Simulation summary

Formula	Space group	Case	Functional	Remark	Result
C1 Hf1 Ti1	R3m	+1.5% biaxial strain parallel to (10-10)	PBE	-	D(E) averaged from about 0.2 eV below to about 0.2 eV above EF 0.633 states/eV per atom; average vF 3.056 10⁵ m/s; total energy per atom referenced to zero strain 5.784 meV atom⁻¹; average in-plane normal stress (+ tensile, − compressive) 3.984 GPa
Ba1 Mn1 S3	P63/mmc	-	PBE	-	magnetic moment 0.59 μ_B/atom
TaNb3C4	Cmmm	-	PBE	-	D(E) averaged from about 0.2 eV below to about 0.2 eV above EF 0.347 states/eV per atom
Al2 K1 Na1 Te4	I422	uniaxial strain ε = -1.5% along [001]	PBEsol	-	unit cell dimension a 8.342 Å; lattice parameter c 6.741 Å; mass per unit volume 4.435 g/cm^3; average nearest-neighbor distance 2.824 Å; shortest bond length from Te to its first coordination sphere 2.641 Å; maximum distance from Te to its first-shell neighbors 2.641 Å
In3GaSe3S	P3m1	+6.75% shear strain between [1-100] and [0001]	r²SCAN+D3(BJ)	-	calculated lowest direct band-gap energy E_dir 0.909 eV
Hg1 La2 O6 Sn1	P4/mmm	-	PBE	-	calculated electronic band gap 0.00 eV
Pb2Sn2S3Se	R3m	-	LDA	without LO-TO splitting	top zone-centre optical mode 233 cm^-1
Cs2RbI3	I4/mmm	+1.5% uniaxial strain along [001]	HSE06@PBE	-	calculated electronic band gap 4.83 eV
Bi1 S3 Sb1	-	two-dimensional crystal, strained +1.6% along both in-plane axes	PBEsol	-	calculated lowest direct band-gap energy E_dir 1.136 eV
Ir1 Pt1 W2	Pmm2	(100) plane strained biaxially by -2.25%, remaining dimensions unchanged	PET-MAD-S 1.6 (machine-learned potential)	-	total energy per atom referenced to zero strain 34.09 meV atom⁻¹; average in-plane normal stress (+ tensile, − compressive) -16.91 GPa
Ir1 Ru1 Si4	P4/mmm	-	r²SCAN	-	E_form -0.38 eV/atom
Cd1 Cu2 O4 Zn1	P4/mmm	-	AM05	without LO-TO splitting	top zone-centre optical mode 582 cm^-1